{"formula": "KLaV2O6", "sg": "C2", "xc": "r2SCAN+U", "enthalpy of formation [eV atom⁻¹]": -2.81}
{"formula": "α-NiS", "sg": "P63/mmc", "experiment": "formation enthalpy -92.8 kJ/mol (NiAs type, 298 K)", "xc": "r²SCAN", "enthalpy of formation [eV atom⁻¹]": -0.49}
{"formula": "MnWN2", "sg": "P63/mmc", "xc": "r²SCAN", "volume per atom [Å³/atom]": 10.1}
{"formula": "trigonal Ti₄B₂N", "sg": "P3̄m1, no. 164", "xc": "r²SCAN", "calculated density [g/cm3]": 4.61, "cohesive energy E_c [eV atom⁻¹]": 6.17, "DOS at the Fermi level [per eV per atom]": 0.752}
{"formula": "Mo11Si5", "sg": "Fmm2", "case": "no spin", "xc": "r²SCAN", "enthalpy of formation [eV atom⁻¹]": -0.27}
{"formula": "hexagonal AgMoSbS", "sg": "P6₃mc, no. 186", "xc": "r2SCAN+rVV10", "net magnetization [μB/atom]": 0.00}
{"formula": "monoclinic AlBN₂", "sg": "P2₁, no. 4", "xc": "r²SCAN", "net magnetization [μB/atom]": 0.00}
{"formula": "tetragonal manganese gallium silicide Mn₂GaSi", "sg": "P4/mmm, no. 123", "xc": "r²SCAN", "calculated density [g/cm3]": 6.65, "E_hull (compound itself excluded from the hull) [meV atom⁻¹]": 94, "cohesive energy E_c [eV atom⁻¹]": 3.70, "DOS at the Fermi level [per eV per atom]": 0.54}
{"formula": "monoclinic cobalt palladium silicide CoPd₅Si₂(110)", "sg": "P2₁/m, no. 11", "xc": "r²SCAN", "WF [eV]": 4.91}
{"formula": "Nb4Mn3Be5", "sg": "P-6m2", "xc": "r²SCAN", "remark": "the magnetic order is undecided", "max. atomic moment [Bohr magnetons]": 2.09, "μ_0M_s [T]": 0.00, "magnitude of the spin polarisation of the Fermi-level density of states [%]": 0.00, "energy by which FM order is favored over the best competing order [meV per magnetic atom]": -90.9}
{"formula": "orthorhombic calcium lanthanum gallium antimonide Ca₃LaGaSb₄", "sg": "Cmcm, no. 63", "xc": "r²SCAN", "calculated density [g/cm3]": 4.83, "E_hull (compound itself excluded from the hull) [meV atom⁻¹]": 33, "cohesive energy E_c [eV atom⁻¹]": 3.66, "DOS at the Fermi level [per eV per atom]": 0.09}
{"formula": "marcasite-type CoTe₂", "xc": "r²SCAN", "max. atomic moment [Bohr magnetons]": 1.17, "μ_0M_s [T]": 0.17, "magnitude of the spin polarisation of the Fermi-level density of states [%]": 100, "energy by which FM order is favored over the best competing order [meV per magnetic atom]": 86.5}
{"formula": "monoclinic magnesium scandium aluminum nitride Mg₃ScAlN₄", "sg": "P2₁/c, no. 14", "xc": "r²SCAN", "calculated density [g/cm3]": 3.18, "E_hull (compound itself excluded from the hull) [meV atom⁻¹]": 13, "cohesive energy E_c [eV atom⁻¹]": 4.89}
{"formula": "Fe3AlO6", "sg": "Pna21", "xc": "r2SCAN+U", "volume per atom [Å³/atom]": 10.3}
{"formula": "hexagonal Co-Rh-Pt compound Co₃Rh₄Pt", "sg": "P6̄m2, no. 187", "xc": "r²SCAN", "bulk modulus B_0 [GPa]": 243}
{"formula": "trigonal scandium germanide Sc₆Ge", "sg": "P3̄1m, no. 162", "xc": "r²SCAN", "calculated E_g [eV]": 0.00}
{"formula": "orthorhombic titanium nickel nitride Ti₅NiN", "sg": "Cmc2₁, no. 36", "xc": "r²SCAN", "remark": "the magnetic order is undecided", "net magnetization [μB/atom]": 0.08}
{"formula": "triclinic strontium molybdenum telluride Sr₃MoTe₅", "sg": "P1̄, no. 2", "xc": "r2SCAN+rVV10", "calculated density [g/cm3]": 5.51, "E_hull (compound itself excluded from the hull) [meV atom⁻¹]": 56, "cohesive energy E_c [eV atom⁻¹]": 4.11, "DOS at the Fermi level [per eV per atom]": 0.09}
{"formula": "monoclinic yttrium iridium oxide YIrO₄", "sg": "P2₁/c, no. 14", "xc": "r²SCAN", "stabilisation energy of the lowest-energy order found (collinear or non-collinear) with respect to the candidate's own magnetic order [meV per magnetic atom]": 0.0, "non-collinear energy gain ΔE at fixed cell and atomic positions [meV per magnetic atom]": 0.0, "energy gain of noncollinear order over the lowest collinear state [meV per magnetic atom]": 0.0, "energy lowering from the most stable planar or collinear to a non-coplanar spin structure [meV per magnetic atom]": 0.0, "stabilisation of the most favourable collinear or non-collinear magnetic structure with respect to FM [meV per magnetic atom]": 41, "net magnetization after relaxing the spin orientations [T]": 0.00}
{"formula": "tetragonal Ti-Co-Pd compound Ti₅Co₂Pd₁₃", "sg": "P4/mmm, no. 123", "xc": "r²SCAN", "bulk modulus B_0 [GPa]": 192}
{"formula": "tetragonal strontium iron ruthenium silicide Sr₂Fe₃RuSi₄", "sg": "P4/nmm, no. 129", "xc": "r²SCAN", "enthalpy of formation [eV atom⁻¹]": -0.37}
{"formula": "monoclinic GeTcO₄", "sg": "P2/c, no. 13", "xc": "r²SCAN", "remark": "not an altermagnet", "spin polarisation of the current along its most favourable direction [%]": 0.00, "maximum altermagnetic spin splitting [eV]": 0.00, "average altermagnetic spin splitting [eV]": 0.000}
{"formula": "MgGa2SiAs4", "sg": "I-4", "xc": "r2SCAN+rVV10", "calculated density [g/cm3]": 4.46, "cohesive energy E_c [eV atom⁻¹]": 3.50}
{"formula": "triclinic Hf-In-Ga compound Hf₃In₂Ga", "sg": "P1̄, no. 2", "xc": "r²SCAN", "calculated E_g [eV]": 0.00}